Simulation summary

At the r2SCAN+rVV10 level, ThOs$_{2}$Si (space group Cmcm) shows a crystal density of 14.05 g/cc, a formation energy ΔE$_{cp}$ relative to the most competing phases of 17 meV/atom, a cohesive energy of 7.59 eV per atom and a N(E$_{F}$) of 0.39 per eV per atom.

At the r²SCAN level, NaSr$_{5}$Mn$_{6}$O$_{18}$ (space group P6$_{3}$) shows an elastic shear modulus of 73 GPa and a Young's modulus E of 186 GPa.

According to r2SCANh, In$_{14}$CrGe$_{6}$S$_{28}$ (space group P-1) has a computed band-gap energy of 1.22 eV.

At the r²SCAN level, Sr2TeF2 (space group I4/mmm) shows a ΔE$_{f}$ of -3.35 eV per atom.

According to r2SCAN+rVV10, CsRbAu (space group R3m) (remark: the magnetic order is undecided) has a max. atomic moment of 0.02 μ_B, a μ_0M_s of 0.03 T and an abs((N_↑ − N_↓)/(N_↑ + N_↓)) at E$_{F}$ of 13 %.

At the r2SCAN+rVV10 level, spinel MgSc2Se4 (space group Fd-3m) shows a crystal density of 4.14 g/cc, a formation energy ΔE$_{cp}$ relative to the most competing phases of 0 meV/atom and a cohesive energy of 4.83 eV per atom.

At the r²SCAN level, Ho3TaO7 (space group P1) shows a mean atomic volume of 12.8 Å3/atom.

According to LAK, A15 Zr$_{3}$Au has a net spin moment of 0.00 μ_B/atom.

At the r²SCAN level, Ti$_{2}$NF$_{2}$ MXene shows a crystal density of 4.36 g/cc, a formation energy ΔE$_{cp}$ relative to the most competing phases of 54 meV/atom, a cohesive energy of 5.90 eV per atom and a N(E$_{F}$) of 0.26 per eV per atom.

At the r2SCAN+U level, Sc$_{3}$TaMo$_{4}$O$_{20}$ (space group P-1) shows a ΔE$_{f}$ of -2.45 eV per atom.

At the r2SCAN+U+rVV10 level, a (130) slab of RbMoReO$_{7}$ (space group Cmc2$_{1}$) shows an E$_{surf}$ of 0.42 J m-2.

According to r2SCAN+rVV10, Ba2La2GeS3 (space group Pmma) has a mean atomic volume of 30.2 Å3/atom.

At the r²SCAN level, Li2GeO3 (space group Cmc21) shows a crystal density of 3.53 g/cc, a formation energy ΔE$_{cp}$ relative to the most competing phases of 5 meV/atom and a cohesive energy of 4.72 eV per atom. As measured, it has a density of 3.5 g/cm³ (single crystal, 293 K, ultrasonic velocity).

At the r²SCAN level, a (211) slab of Ba$_{2}$TiTaO$_{6}$ (space group Fm-3m) shows a work function of 2.49 eV.

According to HSE, RhSn$_{12}$Ge$_{3}$O$_{31}$F (space group Fmm2) has a net spin moment of 0.00 μ_B/atom.

According to r²SCAN, Tc2Si (space group I4/mmm) has a net spin moment of 0.00 μ_B/atom.

At the r2SCAN+rVV10 level, NiIrGe2 (space group P21/m) shows a crystal density of 11.35 g/cc, a formation energy ΔE$_{cp}$ relative to the most competing phases of 15 meV/atom, a cohesive energy of 5.49 eV per atom and a N(E$_{F}$) of 0.21 per eV per atom.

According to r2SCAN+rVV10, CsNaTh$_{5}$Sb$_{6}$ (space group R3m) has an average surface energy of the equilibrium crystal shape of 0.26 J m-2, a Wulff area fraction of the main facet family of 74 %, a particle flatness (Wulff model) of 6.23, an elongation of the equilibrium crystal shape of 1, a sphericity Ψ of the equilibrium particle shape of 0.53 and an energy of formation of a 5 nm nanocrystal of -0.810 eV per atom.

At the HSE level, LaBi2Cu3O3S3 (space group Pmmn) shows a computed band-gap energy of 2.15 eV.

At the r²SCAN level, Be2Al3As3Te2 (space group Imm2) shows a computed band-gap energy of 1.93 eV.

At the r²SCAN level, Sr$_{3}$HgSnS$_{4}$F$_{4}$ (space group C222$_{1}$) shows an elastic shear modulus of 20 GPa and a Young's modulus E of 52 GPa.

According to PET-MAD, a (131) slab of LaNiGa$_{2}$ (space group Cmcm) has an E$_{ads}$(CH$_{4}$, molecular) (MLIP energies and geometries) of -0.36 eV.

At the GGA-PBEsol level, Lu$_{4}$InTe$_{3}$ (space group P2/c) shows a ΔE$_{f}$ of -0.96 eV per atom.

At the r²SCAN level, Sc$_{4}$SbO$_{4}$(AsO$_{4}$)$_{3}$ (space group P-4m2) shows a computed band-gap energy of 3.69 eV.

At the RPBE level, the (101) surface of CeNiGa (space group Pnma) shows a DFT (RPBE) adsorption energy for N* of -1.31 eV.

At the r²SCAN level, ReOs$_{3}$ (space group P6$_{3}$/mmc) shows a ΔE$_{f}$ of -0.09 eV per atom.

According to GGA-PBEsol, LiMgPtGa (space group P-3m1) has a ΔE$_{f}$ of -0.63 eV per atom.

At the r²SCAN level, Ra3Hf8N12 (space group P-3m1) shows an elastic shear modulus of 98 GPa and a Young's modulus E of 242 GPa.

According to GGA-PBEsol, A15 Ta$_{3}$Ge has a computed band-gap energy of 0.00 eV. When it is measured, the band gap is 0 eV (A15 (Cr3Si type), a metal, no gap).

According to r²SCAN, HfNb$_{2}$C$_{2}$ (space group P-3m1) has a crystal density of 9.51 g/cc, a cohesive energy of 7.59 eV per atom and a N(E$_{F}$) of 0.59 per eV per atom.

According to r2SCAN+rVV10, ScSiTe (space group P-3m1) has a net spin moment of 0.00 μ_B/atom.

According to r²SCAN, CaCdBe(SO$_{4}$)F$_{4}$ (space group Amm2) has a crystal density of 3.82 g/cc, a formation energy ΔE$_{cp}$ relative to the most competing phases of 18 meV/atom and a cohesive energy of 4.74 eV per atom.